First-principles data

r²SCAN predicts that zinc replacing silver (Zn_Ag) in trigonal Ag2CaBaAs2 (P-3m1, #164) (substituted fraction x = 1/8) has a lattice parameter along the a axis of 4.529 Å, a c lattice constant of 8.385 Å, a ⟨d_NN⟩ (dopant site, 3-fold coordination) of 2.519 Å and a volume change per atom of -0.119 %.

r²SCAN gives zinc replacing palladium (Zn_Pd) (site 2 of 5) in tetragonal Sn3Pd12Pt (P4/mmm, #123) (substituted fraction x = 1/24) a lattice parameter along the a axis of 4.035 Å, a c lattice constant of 15.47 Å, a ⟨d_NN⟩ (dopant site, 12-fold coordination) of 2.788 Å and a volume change per atom of -0.080 %.

r²SCAN predicts that orthorhombic Al4Cu2NiRu (Amm2, #38) has a lattice parameter along the a axis of 3.026 Å, a unit cell dimension b of 5.745 Å and a c lattice constant of 11.68 Å.

PBEsol predicts that Ca6PtO8 (Fm-3m) has a lattice parameter along the a axis of 9.410 Å.

r²SCAN gives F substituting for N in MoN (Pm-3m) (1 in 12) a lattice parameter along the a axis of 4.113 Å, a ⟨d_NN⟩ (dopant site, 4-fold coordination) of 2.244 Å and a volume change per atom of 1.386 %.

r²SCAN gives platinum replacing titanium (Pt_Ti) in ilmenite nickel titanate (substituted fraction x = 1/8) a lattice parameter along the a axis of 5.036 Å, a c lattice constant of 13.77 Å, a ⟨d_NN⟩ (dopant site, 6-fold coordination) of 2.037 Å and a volume change per atom of 0.578 %.

r²SCAN predicts that tetragonal CuRb2F5 (P4/mmm, #123) has a lattice parameter along the a axis of 6.173 Å and a c lattice constant of 3.838 Å.

r²SCAN predicts that Au substituting for W in hexagonal WSi2 (P6222) (1 in 9) has a lattice parameter along the a axis of 4.622 Å, a c lattice constant of 6.620 Å, a ⟨d_NN⟩ (dopant site, 10-fold coordination) of 2.686 Å and a volume change per atom of 2.535 %.

r²SCAN gives zinc replacing aluminum (Zn_Al) (site 3 of 3) in tetragonal Al2InAg3Se6 (I-4, #82) (substituted fraction x = 1/4) a lattice parameter along the a axis of 6.035 Å, a c lattice constant of 33.83 Å, a ⟨d_NN⟩ (dopant site, 4-fold coordination) of 2.444 Å and a volume change per atom of -0.272 %.

r²SCAN predicts that monoclinic Ni2Co2Ru (C2/m, #12) has a lattice parameter along the a axis of 8.395 Å, a unit cell dimension b of 2.496 Å, a c lattice constant of 6.191 Å, a mass density of 9.844 g/cm^3, a mean nearest-neighbour distance of 2.461 Å and a lattice angle β of the conventional cell of 119.0 °.

r2SCAN+D3(BJ) predicts that selenium replacing sulfur (Se_S) (site 7 of 7) in monoclinic W4S7Te (Pm, #6) (substituted fraction x = 1/28) has a lattice parameter along the a axis of 5.547 Å, a unit cell dimension b of 3.214 Å, a c lattice constant of 12.83 Å, a ⟨d_NN⟩ (dopant site, 3-fold coordination) of 2.529 Å and a volume change per atom of 0.545 %.

r2SCAN+D3(BJ) gives sulfur replacing selenium (S_Se) (site 7 of 8) in trigonal Sn2ZrHfSe8 (P3m1, #156) (substituted fraction x = 1/32) a lattice parameter along the a axis of 3.792 Å, a c lattice constant of 24.84 Å, a ⟨d_NN⟩ (dopant site, 3-fold coordination) of 2.555 Å and a volume change per atom of -0.299 %.